Computed values

| compound | case | functional | remark | result |
|---|---|---|---|---|
| bilayer of SnSSe (Se-Sn-S from the bottom) on SnSSe (S-Sn-Se from the bottom) in AbC AcB stacking | stacking listed bottom to top, anions in uppercase | optB86b-vdW | not checked against measurements | electrostatic potential jump from the vacuum below to the vacuum above 12.0 mV; rigid-layer shear (C) mode frequency 18.6 cm^-1; rigid-layer LBM frequency 29.0 cm^-1; difference in mean electrostatic potential at the atomic sites (upper layer minus lower) 12.7 mV |
| a bilayer of BiTeI (Te-Bi-I from the bottom) on BiTeI (I-Bi-Te from the bottom) in AcB CaB stacking | sites lettered from the bottom, anions in capitals | rev-vdW-DF2 | not checked against measurements | electrostatic potential jump from the vacuum below to the vacuum above -50.4 mV; rigid-layer shear (C) mode frequency 14.0 cm^-1; rigid-layer LBM frequency 22.6 cm^-1; difference in mean electrostatic potential at the atomic sites (upper layer minus lower) -47.3 mV |
| bilayer of GaSe-type GaInSe2 (Se-Ga-In-Se from the bottom) on ZrSe2 in AbC AbbA stacking | stacking listed bottom to top, anions in uppercase, layers strained to a common in-plane lattice constant | HSE06-D3(BJ) on r²SCAN+rVV10 geometries | not checked against measurements | electrostatic potential jump from the vacuum below to the vacuum above -275.5 mV |
| bilayer of GaSe-type Ga2SeTe (Se-Ga-Ga-Te from the bottom) on SnSe2 in AbC CbbC stacking | stacking listed bottom to top, anions in uppercase, layers strained to a common in-plane lattice constant | optB86b-vdW | not checked against measurements; rough, as the gap is nearly or fully closed | electrostatic potential jump from the vacuum below to the vacuum above 503.1 mV |
| a bilayer of ZrSSe (S-Zr-Se from the bottom) on ZrSe2 midway between AbC AcB and AbC BaC stacking | sites lettered from the bottom, anions in capitals, strained to a common lattice | rev-vdW-DF2 | not checked against measurements | electrostatic potential jump from the vacuum below to the vacuum above -48.4 mV |
| a bilayer of H-WSTe (S-W-Te from the bottom) in AbA AcA stacking | sites lettered from the bottom, anions in capitals | optB86b-vdW | not checked against measurements; rough, as the gap is nearly or fully closed | electrostatic potential jump from the vacuum below to the vacuum above 2663.4 mV |
| BP atop S-W-Se (bottom to top) WSSe, AbA Ca stacking | stacking listed bottom to top, anions in uppercase, layers strained to a common in-plane lattice constant | HSE06-D3(BJ) on r²SCAN+rVV10 geometries | not checked against measurements | electrostatic potential jump from the vacuum below to the vacuum above 826.6 mV |
| bilayer of α-In2Se3-type Al2Te3 (fourfold side down) in AbBcA BcCaB stacking | stacking listed bottom to top, anions in uppercase | optB86b-vdW | not checked against measurements; rough, as the gap is nearly or fully closed | electrostatic potential jump from the vacuum below to the vacuum above -2120.3 mV; rigid-layer shear (C) mode frequency 12.9 cm^-1; rigid-layer LBM frequency 20.9 cm^-1 |
| PtSSe on SnS$_2$ with the Se plane at the interface (Se-Pt-S upward), midway between AbC AcB and AbC BaC stacking | stacking listed bottom to top, anions in uppercase, layers strained to a common in-plane lattice constant | rev-vdW-DF2 | not checked against measurements | electrostatic potential jump from the vacuum below to the vacuum above -724.0 mV |
| SnSSe on SnS$_2$ with the Se plane at the interface (Se-Sn-S upward), midway between AbC AcB and AbC BaC stacking | stacking listed bottom to top, anions in uppercase, layers strained to a common in-plane lattice constant | HSE06-D3(BJ) on r²SCAN+rVV10 geometries | not checked against measurements | electrostatic potential jump from the vacuum below to the vacuum above -297.6 mV |
| a bilayer of MoSiGeN4 (N-Si-N-Mo-N-Ge-N from the bottom) in AbBcBbA CbBaBbC stacking | sites lettered from the bottom, anions in capitals | HSE06-D3(BJ) on r²SCAN+rVV10 geometries | not checked against measurements | electrostatic potential jump from the vacuum below to the vacuum above -1047.7 mV |
| two-layer ZrSSe on SnS$_2$ heterostructure in the AbC BaC stacking, with S-Zr-Se sequence from the bottom in the top layer | stacking listed bottom to top, anions in uppercase, layers strained to a common in-plane lattice constant | optB86b-vdW | not checked against measurements | electrostatic potential jump from the vacuum below to the vacuum above -21.6 mV; rigid-layer shear (C) mode frequency 18.5 cm^-1; rigid-layer LBM frequency 35.1 cm^-1 |
| bilayer of GaSe-type Ga2SSe (S-Ga-Ga-Se from the bottom) on GaSe in AbbA AbbA stacking | stacking listed bottom to top, anions in uppercase, layers strained to a common in-plane lattice constant | rev-vdW-DF2 | not checked against measurements | electrostatic potential jump from the vacuum below to the vacuum above 279.9 mV |
| bilayer of α-In2Se3-type Al2Se3 (fourfold side down) midway between AbBcA BaAcB and AbBcA CbBaC stacking | stacking listed bottom to top, anions in uppercase | HSE06-D3(BJ) on r²SCAN+rVV10 geometries | not checked against measurements | electrostatic potential jump from the vacuum below to the vacuum above -3893.8 mV |
| bilayer of HfSSe (Se-Hf-S from the bottom) on HfSSe (S-Hf-Se from the bottom) in AbC AcB stacking | stacking listed bottom to top, anions in uppercase | HSE06-D3(BJ) on r²SCAN+rVV10 geometries | not checked against measurements | electrostatic potential jump from the vacuum below to the vacuum above 57.1 mV |
| bilayer of H-MoSTe (S-Mo-Te from the bottom) in AbA AbA stacking | stacking listed bottom to top, anions in uppercase | HSE06-D3(BJ) on r²SCAN+rVV10 geometries | not checked against measurements; rough, as the gap is nearly or fully closed | electrostatic potential jump from the vacuum below to the vacuum above 3027.6 mV |
| antiparallel bilayer of CdI2-type ZnCl2 on HfS2 midway between AbC AcB and AbC BaC stacking | stacking listed bottom to top, anions in uppercase, layers strained to a common in-plane lattice constant | HSE06-D3(BJ) on r²SCAN+rVV10 geometries | not checked against measurements | electrostatic potential jump from the vacuum below to the vacuum above 53.9 mV |
| a bilayer of HfSSe (Se-Hf-S from the bottom) on HfSe2 in AbC BaC stacking | sites lettered from the bottom, anions in capitals, strained to a common lattice | HSE06-D3(BJ) on r²SCAN+rVV10 geometries | not checked against measurements | electrostatic potential jump from the vacuum below to the vacuum above 5.1 mV |
| bilayer of GaSe-type GaInSe2 (Se-In-Ga-Se from the bottom) on GaSe-type GaInSe2 (Se-Ga-In-Se from the bottom) in AbbA BccB stacking | stacking listed bottom to top, anions in uppercase | optB86b-vdW | not checked against measurements | electrostatic potential jump from the vacuum below to the vacuum above -12.0 mV; rigid-layer shear (C) mode frequency 12.5 cm^-1; rigid-layer LBM frequency 23.8 cm^-1; difference in mean electrostatic potential at the atomic sites (upper layer minus lower) -12.3 mV |
| a bilayer of WSiGeN4 (N-Ge-N-W-N-Si-N from the bottom) on MoSi2N4 in AbBcBbA BaAcAaB stacking | sites lettered from the bottom, anions in capitals, strained to a common lattice | HSE06-D3(BJ) on r²SCAN+rVV10 geometries | not checked against measurements | electrostatic potential jump from the vacuum below to the vacuum above 631.8 mV |
| a bilayer of H-WSeTe (Se-W-Te from the bottom) in AbA CbC stacking | sites lettered from the bottom, anions in capitals | HSE06-D3(BJ) on r²SCAN+rVV10 geometries | not checked against measurements | electrostatic potential jump from the vacuum below to the vacuum above 1421.8 mV |
| bilayer of PtSSe (S-Pt-Se from the bottom) on GaS in AbbA AbC stacking | stacking listed bottom to top, anions in uppercase, layers strained to a common in-plane lattice constant | optB86b-vdW | not checked against measurements | electrostatic potential jump from the vacuum below to the vacuum above 639.1 mV |
| bilayer of GaSe-type Ga2SSe (S-Ga-Ga-Se from the bottom) on GaS in AbbA AccA stacking | stacking listed bottom to top, anions in uppercase, layers strained to a common in-plane lattice constant | optB86b-vdW | not checked against measurements | electrostatic potential jump from the vacuum below to the vacuum above 250.6 mV |
| AbA BcB-stacked Janus bilayer MoSSe (Se-Mo-S/S-Mo-Se) | +2% equibiaxial strain, bottom-up stacking notation, uppercase anions | optB86b-vdW | not checked against measurements | electrostatic potential jump from the vacuum below to the vacuum above -76.7 mV; rigid-layer shear (C) mode frequency 20.2 cm^-1; rigid-layer LBM frequency 33.6 cm^-1; E$_{VB}$(K) − E_(VB−1)(K) 80 meV; difference in mean electrostatic potential at the atomic sites (upper layer minus lower) -75.4 mV |
| two-layer ZrSSe on ZrS$_2$ heterostructure in the AbC BaC stacking, with Se-Zr-S sequence from the bottom in the top layer | stacking listed bottom to top, anions in uppercase, layers strained to a common in-plane lattice constant | optB86b-vdW | not checked against measurements | electrostatic potential jump from the vacuum below to the vacuum above -52.7 mV; rigid-layer shear (C) mode frequency 15.5 cm^-1; rigid-layer LBM frequency 36.6 cm^-1 |
| 6-layer WS$_2$ with AbA BcB CaC AbA BcB AbA stacking | stacking listed bottom to top, anions in uppercase | HSE06-D3(BJ) on r²SCAN+rVV10 geometries | not checked against measurements | electrostatic potential jump from the vacuum below to the vacuum above -148.8 mV; OOP 2D polarization (positive when pointing up) -1.318 pC/m |
| parallel CdI$_2$-type ZnBr$_2$-on-SnS$_2$ bilayer, AbC BcA stacked | stacking listed bottom to top, anions in uppercase, layers strained to a common in-plane lattice constant | optB86b-vdW | not checked against measurements | electrostatic potential jump from the vacuum below to the vacuum above 99.7 mV; rigid-layer shear (C) mode frequency 14.7 cm^-1; rigid-layer LBM frequency 30.6 cm^-1 |
| bilayer of SnSSe (Se-Sn-S from the bottom) on GaSe in AbbA AbC stacking | stacking listed bottom to top, anions in uppercase, layers strained to a common in-plane lattice constant | rev-vdW-DF2 | not checked against measurements | electrostatic potential jump from the vacuum below to the vacuum above -408.6 mV |
| antiparallel bilayer of H-WTe2 on ZrS2 in AbC AcA stacking | stacking listed bottom to top, anions in uppercase, layers strained to a common in-plane lattice constant | optB86b-vdW | not checked against measurements; rough, as the gap is nearly or fully closed | electrostatic potential jump from the vacuum below to the vacuum above 558.2 mV; rigid-layer shear (C) mode frequency 19.1 cm^-1; rigid-layer LBM frequency 34.7 cm^-1 |
| bilayer of BiTeCl (Te-Bi-Cl from the bottom) in AbC AbC stacking | stacking listed bottom to top, anions in uppercase | HSE06-D3(BJ) on r²SCAN+rVV10 geometries | not checked against measurements | electrostatic potential jump from the vacuum below to the vacuum above -2081.3 mV |
| bilayer of GaSe-type GaInS2 (S-In-Ga-S from the bottom) on GaSe in AbbA AccA stacking | stacking listed bottom to top, anions in uppercase, layers strained to a common in-plane lattice constant | rev-vdW-DF2 | not checked against measurements | electrostatic potential jump from the vacuum below to the vacuum above 236.1 mV |
| van der Waals stack of two oppositely oriented CdBr$_2$ monolayers in the AbC AcB arrangement | stacking listed bottom to top, anions in uppercase | optB86b-vdW | not checked against measurements | electrostatic potential jump from the vacuum below to the vacuum above 2.6 mV; rigid-layer shear (C) mode frequency 13.1 cm^-1; rigid-layer LBM frequency 25.9 cm^-1; difference in mean electrostatic potential at the atomic sites (upper layer minus lower) 2.9 mV |